First-principles data

Crystal	Space group	Functional	Result
V$_5$Ti$_3$MgO$_{16}$	P1	r²SCAN+U	atomic volume 10.9 Å3/atom
HfCrCuS$_4$	P2/m	r²SCAN	electron effective mass m* 0.49 m₀
C$_9$H$_8$N$_2$O$_7$	Fdd2	r²SCAN+rVV10	electron effective mass m* 11.00 m₀
Sr2NiH5	I4mm	r²SCAN	atomic volume 12.9 Å3/atom
Sn$_3$RhY$_3$	C2/m	r²SCAN	PDOS(E$_F$) of yttrium 4d orbitals per eV per atom of Y 0.78; PDOS(E$_F$) of rhodium 4d orbitals per eV per atom of Rh 0.52; PDOS(E$_F$) of tin 5s orbitals per eV per atom of Sn 0.018; PDOS(E$_F$) of tin 5p orbitals per eV per atom of Sn 0.31
Ir$_2$ScY$_2$	C2/m	r²SCAN	formation energy per atom -0.85 eV atom⁻¹
Fr2Al2As2O7	Imm2	r²SCAN	electric field gradient V$_{zz}$ at Al -1.06 ×10²¹ V/m²; EFG asymmetry parameter η at the Al site 0.10; absolute value of eQV_zz/h at the aluminum nucleus 3.77 MHz; highest-frequency Al NQR line 1.13 MHz; electric field gradient V$_{zz}$ at As -24.5 ×10²¹ V/m²; EFG asymmetry parameter η at the As site 0.06
Cr2Ni9Ga	P4/mmm	r²SCAN	calculated bandgap 0.00 eV
AuSiTe	C2/m	r²SCAN+rVV10	wavelength at the reflectance minimum 530 nm; R at the reflectance dip 44 %
CdKRb$_2$F$_5$	Immm	r²SCAN	⟨V$_{Bader}$⟩(Rb) 25.6 Å3; ⟨V$_{Bader}$⟩(K) 22.8 Å3; ⟨V$_{Bader}$⟩(Cd) 13.6 Å3; ⟨V$_{Bader}$⟩(F) 17.2 Å3
MgV$_4$O$_{10}$·4H$_2$O	P$\bar{1}$	r²SCAN+U	electron effective mass at 3° from the b axis 4.2 m₀; effective mass of conduction electrons along a direction inclined 12° to the reciprocal lattice vector a* 11 m₀; conduction-band effective mass at 11° from the normal to the (001) plane 44 m₀
FrNaF2	P4/nmm	r²SCAN	formation energy per atom -2.84 eV atom⁻¹